r2SCAN+rVV10 predicts that Cu substituting for Zn (site 3 of 4) in Cd4Zn4S7Se (P3m1) (1 in 12) (remark: doubtful: the moment doesn't fit the electron count, so bands are partly filled on this k-mesh) has a net spin magnetization integrated over the cell of 0.757 μB and a largest on-site spin moment of 0.354 μB.

HSEsol predicts that an ultrathin sheet of Hf2S4Se2V (No. 12) (layer count 1) has an ionization potential (IP) of 6.21 eV.